First-principles data

formula & space group & case & method & remark & E$_b$ of interstitial He to the vacancy (no ZPE, E$_b$ > 0 for attraction) [eV] & vacancy trap binding energy for the helium interstitial (attraction positive, r2SCAN ZPVE included) [eV] \\
\hline
WSi2 & I4/mmm & He trapped at a vacancy of W, He next to 10 Si and 4 W & RPBE on rescaled r2SCAN geometries & not checked against measurements & 4.21 & 4.25 \\
ZrN & Fm-3m & He trapped at a vacancy of N, He next to 3 Zr and 3 N & r2SCAN+rVV10 on rescaled r2SCAN geometries & not checked against measurements & 0.82 & 0.85 \\